First-principles data

| crystal | symmetry | method | result |
|---|---|---|---|
| monoclinic ordered Hf$_{0.5}$Ti$_{0.5}$Te$_{2}$ | P2/m, no. 10 | r2SCAN+rVV10 | elastic constant (C46) -5.1 GPa |
| tetragonal Sn$_{3}$AlPt$_{12}$ | P4/mmm, no. 123 | r²SCAN | interband ε2 (3 eV) 17; interband ε2 (5 eV) 8.0 |